{"compound": "amorphous indium gallium zinc oxide with an atomic ratio of In:Ga:Zn = 10:1:1", "system": "In atom (neighbours O at 2.05, 2.09, 2.14, 2.18, 2.23 and 2.26 Å; nearest metal In at 3.06 Å; 2.78 Å from the defect) at interstitial H (charge +1; as a hydroxyl; nearest metals Zn at 2.5 Å, In at 2.7 Å, In at 2.8 Å, In at 2.8 Å and In at 3.4 Å)", "method": "DFT-r2SCAN", "remark": "not checked against measurements; a learned potential made the glass; without the cell's charged background, about 0.2 eV higher per unit of positive charge; with the core hole its sign may differ", "initial-state In 1s binding-energy shift (relative to its element's mean in the defect-free film) [eV]": -0.51, "initial-state In 1s binding-energy shift (relative to the same atom without the defect) [eV]": 0.36}
{"compound": "In-Ga-O in the amorphous phase (In:Ga at. ratio 3:1)", "system": "In atom (neighbours O at 2.06, 2.13, 2.14 and 2.32 Å; H at 1.95 Å; nearest metal In at 3.33 Å; 1.95 Å from the defect) at interstitial H (charge -1; as H on metal; nearest metals In at 2.0 Å, In at 2.1 Å, In at 2.1 Å, In at 2.4 Å and In at 4.0 Å)", "method": "DFT-r2SCAN", "remark": "not checked against measurements; a learned potential made the glass; usually not the lowest form at this charge; without the cell's charged background, about 0.2 eV higher per unit of positive charge; with the core hole its sign may differ", "initial-state In 1s binding-energy shift (relative to its element's mean in the defect-free film) [eV]": 0.40, "initial-state In 1s binding-energy shift (relative to the same atom without the defect) [eV]": 0.00}
{"compound": "In-Ga-O in the amorphous phase (In:Ga at. ratio 1:1)", "system": "In atom (bonded to 5 O; 3.53 Å from the defect) at an O vacancy holding one H (charge +1; as H on metal; the missing O was bonded to 1 In and 2 Ga; nearest metals Ga at 1.6 Å, In at 2.1 Å, Ga at 2.1 Å, In at 3.5 Å and Ga at 3.7 Å)", "method": "DFT-r2SCAN", "remark": "not checked against measurements; a learned potential made the glass; without the cell's charged background, about 0.2 eV higher per unit of positive charge; with the core hole its sign may differ", "initial-state In 1s binding-energy shift (relative to its element's mean in the defect-free film) [eV]": 0.57, "initial-state In 1s binding-energy shift (relative to the same atom without the defect) [eV]": 0.17}
{"compound": "In-Zn-O in the amorphous phase (In:Zn at. ratio 1:5)", "system": "In atom (bonded to 5 O; 3.11 Å from the defect) at interstitial H (charge +1; as a hydroxyl; nearest metals Zn at 2.4 Å, Zn at 2.5 Å, Zn at 2.5 Å, Zn at 2.6 Å and Zn at 2.6 Å)", "method": "DFT-r2SCAN", "remark": "not checked against measurements; a learned potential made the glass; includes a lasting rearrangement of the glass; without the cell's charged background, about 0.2 eV higher per unit of positive charge; with the core hole its sign may differ", "initial-state In 1s binding-energy shift (relative to its element's mean in the defect-free film) [eV]": -0.36, "initial-state In 1s binding-energy shift (relative to the same atom without the defect) [eV]": -0.20}
{"compound": "In-Zn-O in the amorphous phase (In:Zn at. ratio 5:1)", "system": "In atom (bonded to 5 O; to 6 O without the defect; 2.44 Å from the defect) at an O vacancy (charge +2; the missing O was bonded to 3 In; nearest metals In at 2.2 Å, In at 2.4 Å, In at 2.7 Å, Zn at 2.9 Å and In at 3.4 Å)", "method": "DFT-r2SCAN", "remark": "not checked against measurements; a learned potential made the glass; without the cell's charged background, about 0.2 eV higher per unit of positive charge; with the core hole its sign may differ", "initial-state In 1s binding-energy shift (relative to its element's mean in the defect-free film) [eV]": 0.22, "initial-state In 1s binding-energy shift (relative to the same atom without the defect) [eV]": 0.78}
{"compound": "amorphous indium gallium zinc oxide with an atomic ratio of In:Ga:Zn = 2:1:1", "system": "In atom (bonded to 6 O; 3.39 Å from the defect) at interstitial H (charge +1; as a hydroxyl; nearest metals Ga at 2.3 Å, In at 2.6 Å, In at 2.8 Å, Ga at 3.1 Å and In at 3.2 Å)", "method": "DFT-r2SCAN", "remark": "not checked against measurements; a learned potential made the glass; includes a lasting rearrangement of the glass; without the cell's charged background, about 0.2 eV higher per unit of positive charge; with the core hole its sign may differ", "initial-state In 1s binding-energy shift (relative to its element's mean in the defect-free film) [eV]": 0.14, "initial-state In 1s binding-energy shift (relative to the same atom without the defect) [eV]": 0.11}
{"compound": "amorphous indium gallium zinc oxide with an atomic ratio of In:Ga:Zn = 3:2:1", "system": "In atom (bonded to 6 O; 2.48 Å from the defect) at an O vacancy (charge +2; the missing O was bonded to 3 In and 1 Zn; nearest metals In at 2.3 Å, In at 2.3 Å, Zn at 2.5 Å, In at 2.5 Å and Ga at 3.4 Å)", "method": "DFT-r2SCAN", "remark": "not checked against measurements; a learned potential made the glass; includes a lasting rearrangement of the glass; without the cell's charged background, about 0.2 eV higher per unit of positive charge; with the core hole its sign may differ", "initial-state In 1s binding-energy shift (relative to its element's mean in the defect-free film) [eV]": -0.19, "initial-state In 1s binding-energy shift (relative to the same atom without the defect) [eV]": 0.08}
{"compound": "amorphous In-Ga-Zn oxide (In:Ga:Zn = 3:1:1)", "system": "In atom (bonded to 5 O and 1 H; to 6 O without the defect; 2.00 Å from the defect) at interstitial H (charge -1; as H on metal; nearest metals In at 1.9 Å, In at 2.0 Å, Zn at 2.7 Å, Ga at 2.9 Å and In at 3.4 Å)", "method": "DFT-r2SCAN", "remark": "not checked against measurements; a learned potential made the glass; usually not the lowest form at this charge; without the cell's charged background, about 0.2 eV higher per unit of positive charge; with the core hole its sign may differ", "initial-state In 1s binding-energy shift (relative to its element's mean in the defect-free film) [eV]": -0.07, "initial-state In 1s binding-energy shift (relative to the same atom without the defect) [eV]": 0.21}
{"compound": "amorphous In-Ga-Zn oxide (In:Ga:Zn = 2:3:1)", "system": "In atom (bonded to 5 O; to 6 O without the defect; 2.43 Å from the defect) at an O vacancy holding one H (charge +1; as H on metal; the missing O was bonded to 1 In, 1 Ga and 2 Zn; nearest metals Zn at 1.9 Å, Zn at 2.0 Å, Ga at 2.1 Å, In at 2.4 Å and In at 3.3 Å)", "method": "DFT-r2SCAN", "remark": "not checked against measurements; a learned potential made the glass; without the cell's charged background, about 0.2 eV higher per unit of positive charge; with the core hole its sign may differ", "initial-state In 1s binding-energy shift (relative to its element's mean in the defect-free film) [eV]": 0.42, "initial-state In 1s binding-energy shift (relative to the same atom without the defect) [eV]": -0.05}
{"compound": "amorphous indium gallium zinc oxide with an atomic ratio of In:Ga:Zn = 1:1:4", "system": "In atom (bonded to 5 O; to 6 O without the defect; 3.49 Å from the defect) at interstitial H (charge -1; as a hydroxyl; nearest metals Zn at 2.4 Å, Ga at 2.6 Å, Zn at 2.6 Å, Ga at 2.7 Å and Zn at 2.8 Å)", "method": "DFT-r2SCAN", "remark": "not checked against measurements; a learned potential made the glass; the structure isn't a minimum in HSE06; it may ionize in a larger cell; metals trap two of the electrons, and in HSE06 such forms are almost never as stable as charge +1; includes a lasting rearrangement of the glass; without the cell's charged background, about 0.2 eV higher per unit of positive charge; with the core hole its sign may differ", "initial-state In 1s binding-energy shift (relative to its element's mean in the defect-free film) [eV]": -0.06, "initial-state In 1s binding-energy shift (relative to the same atom without the defect) [eV]": 0.14}
{"compound": "amorphous In-Ga-Zn oxide (In:Ga:Zn = 5:1:6)", "system": "In atom (neighbours O at 2.11, 2.16, 2.18, 2.18 and 2.37 Å; H at 1.83 Å; nearest metal Zn at 3.09 Å; 1.83 Å from the defect) at interstitial H (charge -1; as H on metal; nearest metals In at 1.8 Å, Ga at 2.2 Å, Zn at 2.6 Å, Zn at 2.7 Å and Ga at 2.9 Å)", "method": "DFT-r2SCAN", "remark": "not checked against measurements; a learned potential made the glass; usually not the lowest form at this charge; without the cell's charged background, about 0.2 eV higher per unit of positive charge; with the core hole its sign may differ", "initial-state In 1s binding-energy shift (relative to its element's mean in the defect-free film) [eV]": -0.03, "initial-state In 1s binding-energy shift (relative to the same atom without the defect) [eV]": -0.23}
{"compound": "amorphous In-Ga-Zn oxide (In:Ga:Zn = 4:1:1)", "system": "In atom (bonded to 6 O; 3.70 Å from the defect) at an O vacancy with one H 4.2 Å away (charge -1; as H on metal; the missing O was bonded to 1 In and 2 Ga; the metals nearest to the vacant site are Zn at 1.7 Å, In at 1.8 Å, In at 2.3 Å, In at 2.4 Å and Ga at 3.5 Å)", "method": "DFT-r2SCAN", "remark": "not checked against measurements; a learned potential made the glass; metals trap two of the electrons, and in HSE06 such forms are almost never as stable as charge +1; without the cell's charged background, about 0.2 eV higher per unit of positive charge; with the core hole its sign may differ", "initial-state In 1s binding-energy shift (relative to its element's mean in the defect-free film) [eV]": 0.08, "initial-state In 1s binding-energy shift (relative to the same atom without the defect) [eV]": -0.06}
{"compound": "amorphous indium gallium zinc oxide with an atomic ratio of In:Ga:Zn = 1:3:2", "system": "In atom (bonded to 6 O; 3.57 Å from the defect) at an O vacancy (charge +2; the missing O was bonded to 2 Ga and 1 Zn; nearest metals Ga at 1.9 Å, Zn at 2.1 Å, Ga at 2.6 Å, Ga at 3.2 Å and Zn at 3.3 Å)", "method": "DFT-r2SCAN", "remark": "not checked against measurements; a learned potential made the glass; without the cell's charged background, about 0.2 eV higher per unit of positive charge; with the core hole its sign may differ", "initial-state In 1s binding-energy shift (relative to its element's mean in the defect-free film) [eV]": 0.06, "initial-state In 1s binding-energy shift (relative to the same atom without the defect) [eV]": 0.13}
{"compound": "amorphous indium gallium zinc oxide with an atomic ratio of In:Ga:Zn = 3:1:2", "system": "In atom (bonded to 6 O; 3.91 Å from the defect) at two interstitial H from a split H2 (charge 0; as one H on metal and a hydroxyl; the metals nearest to either H are Zn at 1.6 Å, Zn at 1.9 Å, Ga at 2.3 Å, Zn at 2.5 Å and In at 2.7 Å)", "method": "DFT-r2SCAN", "remark": "not checked against measurements; a learned potential made the glass; includes a lasting rearrangement of the glass; with the core hole its sign may differ", "initial-state In 1s binding-energy shift (relative to its element's mean in the defect-free film) [eV]": 0.00, "initial-state In 1s binding-energy shift (relative to the same atom without the defect) [eV]": 0.29}
{"compound": "In-Ga-O in the amorphous phase (In:Ga at. ratio 2:1)", "system": "In atom (neighbours O at 2.12, 2.12, 2.17, 2.18 and 2.44 Å; H at 1.93 Å; nearest metal Ga at 3.06 Å; 1.93 Å from the defect) at interstitial H (charge -1; as H on metal; nearest metals In at 1.9 Å, In at 1.9 Å, Ga at 2.3 Å, In at 3.2 Å and Ga at 3.3 Å)", "method": "DFT-r2SCAN", "remark": "not checked against measurements; a learned potential made the glass; usually not the lowest form at this charge; without the cell's charged background, about 0.2 eV higher per unit of positive charge; with the core hole its sign may differ", "initial-state In 1s binding-energy shift (relative to its element's mean in the defect-free film) [eV]": 0.12, "initial-state In 1s binding-energy shift (relative to the same atom without the defect) [eV]": -0.21}
{"compound": "In-Ga-O in the amorphous phase (In:Ga at. ratio 1:2)", "system": "In atom (bonded to 6 O; 3.95 Å from the defect) at interstitial H (charge +1; as a hydroxyl; nearest metals Ga at 2.4 Å, Ga at 2.5 Å, In at 3.0 Å, Ga at 3.2 Å and Ga at 3.3 Å)", "method": "DFT-r2SCAN", "remark": "not checked against measurements; a learned potential made the glass; includes a lasting rearrangement of the glass; without the cell's charged background, about 0.2 eV higher per unit of positive charge; with the core hole its sign may differ", "initial-state In 1s binding-energy shift (relative to its element's mean in the defect-free film) [eV]": -0.59, "initial-state In 1s binding-energy shift (relative to the same atom without the defect) [eV]": -0.05}
{"compound": "amorphous indium gallium zinc oxide with an atomic ratio of In:Ga:Zn = 2:1:3", "system": "In atom (neighbours O at 2.07, 2.22, 2.24 and 2.29 Å; H at 1.78 Å; nearest metal In at 3.29 Å; 1.78 Å from the defect) at an O vacancy holding two H (charge +2; as one H on metal and a hydroxyl; the missing O was bonded to 3 In and 1 Zn; nearest metals In at 2.0 Å, Zn at 2.3 Å, In at 2.4 Å, In at 2.8 Å and Zn at 2.8 Å)", "method": "DFT-r2SCAN", "remark": "not checked against measurements; a learned potential made the glass; without the cell's charged background, about 0.2 eV higher per unit of positive charge; with the core hole its sign may differ", "initial-state In 1s binding-energy shift (relative to its element's mean in the defect-free film) [eV]": 0.58, "initial-state In 1s binding-energy shift (relative to the same atom without the defect) [eV]": 0.34}
{"compound": "In-Zn-O in the amorphous phase (In:Zn at. ratio 2:1)", "system": "In atom (neighbours O at 2.05, 2.11, 2.12, 2.20 and 2.33 Å; nearest metal Zn at 3.03 Å; 2.74 Å from the defect) at interstitial H (charge +1; as a hydroxyl; nearest metals In at 2.6 Å, In at 2.6 Å, In at 2.7 Å, Zn at 2.8 Å and Zn at 2.9 Å)", "method": "DFT-r2SCAN", "remark": "not checked against measurements; a learned potential made the glass; without the cell's charged background, about 0.2 eV higher per unit of positive charge; with the core hole its sign may differ", "initial-state In 1s binding-energy shift (relative to its element's mean in the defect-free film) [eV]": 0.33, "initial-state In 1s binding-energy shift (relative to the same atom without the defect) [eV]": 0.48}
{"compound": "amorphous indium gallium zinc oxide with an atomic ratio of In:Ga:Zn = 5:1:3", "system": "In atom (bonded to 5 O; 3.84 Å from the defect) at interstitial H (charge -1; as H on metal; nearest metals Zn at 1.7 Å, Zn at 1.9 Å, In at 2.3 Å, Ga at 2.4 Å and Zn at 3.1 Å)", "method": "DFT-r2SCAN", "remark": "not checked against measurements; a learned potential made the glass; usually not the lowest form at this charge; without the cell's charged background, about 0.2 eV higher per unit of positive charge; with the core hole its sign may differ", "initial-state In 1s binding-energy shift (relative to its element's mean in the defect-free film) [eV]": -0.10, "initial-state In 1s binding-energy shift (relative to the same atom without the defect) [eV]": 0.20}
{"compound": "amorphous indium gallium zinc oxide with an atomic ratio of In:Ga:Zn = 1:2:1", "system": "In atom (bonded to 4 O; to 6 O without the defect; 3.44 Å from the defect) at an O vacancy (charge +2; the missing O was bonded to 1 In and 2 Ga; nearest metals Ga at 2.1 Å, Ga at 2.3 Å, In at 3.2 Å, In at 3.4 Å and Ga at 3.5 Å)", "method": "DFT-r2SCAN", "remark": "not checked against measurements; a learned potential made the glass; the structure isn't a minimum in HSE06; includes a lasting rearrangement of the glass; without the cell's charged background, about 0.2 eV higher per unit of positive charge; with the core hole its sign may differ", "initial-state In 1s binding-energy shift (relative to its element's mean in the defect-free film) [eV]": 0.51, "initial-state In 1s binding-energy shift (relative to the same atom without the defect) [eV]": 0.50}
{"compound": "amorphous indium gallium zinc oxide with an atomic ratio of In:Ga:Zn = 1:1:2", "system": "In atom (bonded to 6 O; 3.62 Å from the defect) at interstitial H (charge -1; as a hydroxyl; nearest metals Zn at 2.5 Å, Zn at 2.6 Å, Zn at 2.6 Å, Zn at 2.6 Å and In at 2.7 Å)", "method": "DFT-r2SCAN", "remark": "not checked against measurements; a learned potential made the glass; it may ionize in a larger cell; metals trap two of the electrons, and in HSE06 such forms are almost never as stable as charge +1; includes a lasting rearrangement of the glass; without the cell's charged background, about 0.2 eV higher per unit of positive charge; with the core hole its sign may differ", "initial-state In 1s binding-energy shift (relative to its element's mean in the defect-free film) [eV]": -0.14, "initial-state In 1s binding-energy shift (relative to the same atom without the defect) [eV]": -0.01}
{"compound": "amorphous In2O3", "system": "In atom (bonded to 6 O; 2.15 Å from the defect) at an O vacancy (charge +2; the missing O was bonded to 4 In; nearest metals In at 2.1 Å, In at 2.3 Å, In at 2.6 Å, In at 2.7 Å and In at 3.3 Å)", "method": "DFT-r2SCAN", "remark": "not checked against measurements; a learned potential made the glass; without the cell's charged background, about 0.2 eV higher per unit of positive charge; with the core hole its sign may differ", "initial-state In 1s binding-energy shift (relative to its element's mean in the defect-free film) [eV]": 0.56, "initial-state In 1s binding-energy shift (relative to the same atom without the defect) [eV]": 0.56}
{"compound": "In-Ga-O in the amorphous phase (In:Ga at. ratio 1:5)", "system": "In atom (bonded to 6 O; 3.70 Å from the defect) at an O vacancy with one H 3.2 Å away (charge -1; as H on metal; the missing O was bonded to 3 Ga; the metals nearest to the vacant site are Ga at 1.6 Å, In at 1.8 Å, Ga at 2.1 Å, Ga at 3.1 Å and Ga at 3.4 Å)", "method": "DFT-r2SCAN", "remark": "not checked against measurements; a learned potential made the glass; metals trap two of the electrons, and in HSE06 such forms are almost never as stable as charge +1; without the cell's charged background, about 0.2 eV higher per unit of positive charge; with the core hole its sign may differ", "initial-state In 1s binding-energy shift (relative to its element's mean in the defect-free film) [eV]": -0.47, "initial-state In 1s binding-energy shift (relative to the same atom without the defect) [eV]": 0.11}
{"compound": "InGaZnO4 in the amorphous state", "system": "In atom (with a share of the trapped electrons; neighbours O at 2.16, 2.17, 2.24, 2.26 and 2.57 Å; nearest metal In at 2.80 Å; 1.91 Å from the defect) at an O vacancy with one H 2.3 Å away (charge -1; as H on metal; the missing O was bonded to 3 In and 1 Ga; the metals nearest to the vacant site are In at 1.9 Å, In at 1.9 Å, Ga at 2.1 Å, In at 2.6 Å and Ga at 3.6 Å)", "method": "DFT-r2SCAN", "remark": "not checked against measurements; a learned potential made the glass; it may ionize in a larger cell; metals trap two of the electrons, and in HSE06 such forms are almost never as stable as charge +1; without the cell's charged background, about 0.2 eV higher per unit of positive charge; with the core hole its sign may differ", "initial-state In 1s binding-energy shift (relative to its element's mean in the defect-free film) [eV]": -0.02, "initial-state In 1s binding-energy shift (relative to the same atom without the defect) [eV]": 0.40}